Calculated properties

Within PET-OMat-S (machine-learned potential), Zn$_{3}$Al$_{3}$AsP$_{2}$S$_{3}$ in Cm, #8 is found to have a bulk modulus K of 71 GPa.
Nitrogen at the oxygen position (N$_{\mathrm{O}}$) in rubidium silver oxide RbAgO$_{2}$ in C2/c, #15 (substitution level 1/16) was studied in BEEF-vdW (remark: doubtful: it includes the strain energy of another functional's geometry), where its substitutional energy equals 3.6 eV.
Within r²SCAN-L, gold at the copper position (Au$_{\mathrm{Cu}}$) (site 1 of 4) in Cu-Sn compound Cu$_{10}$Sn$_{3}$ in P6$_{3}$/m, #176 (substitution level 1/20) (remark: doubtful: it includes the strain energy of another functional's geometry) is found to have a substitutional energy of -0.1 eV.
The (10$\bar{1}$0) surface plane of zirconium rhodium arsenide ZrRhAs in P$\bar{6}$2m, #189 (17.2 Å thick) was studied in r²SCAN (remark: doubtful: the cell's symmetry or starting geometry may have kept it from a lower structure), where its work function equals 3.5 eV.
Within rev-vdW-DF2, the (110) surface plane of Ti-Pd-Ni-Al compound TiPdNiAl in F$\bar{4}$3m, #216 (12.8 Å thick) is found to have an electronic DOS in a window of about ±0.2 eV centered on the Fermi energy of 0.790 states/eV per atom.
Zirconium at the hafnium position (Zr$_{\mathrm{Hf}}$) (14-fold site) in Hf-Ni-Ga compound Hf$_{6}$NiGa$_{2}$ in P$\bar{6}$2m, #189 (5.56% Zr doping) was studied in r²SCAN, where its a-axis lattice constant equals 7.705 Å, its unit-cell parameter c equals 3.345 Å, its mean distance between the dopant and its 2 nearest neighbours equals 2.583 Å and its ΔV/V (per-atom volumes) equals 0.233 %.
C substituting for B in HfB12 in Fm-3m (8.33% C) was studied in HSE (remark: doubtful: this method may have relaxed the cell to another structure than the given one), where its electronic DOS in a window of about ±0.4 eV centered on the Fermi energy equals 0.070 states/eV per atom.
Within r²SCAN, a neutral vacant antimony site (Va$_{\mathrm{Sb}}$) (site 1 of 7) in indium aluminum antimonide In$_{6}$AlSb$_{7}$ in P1, #1 (supercell of 28 atoms) is found to have a calculated ε(lowest unoccupied) − ε(highest occupied) of 0.000 eV.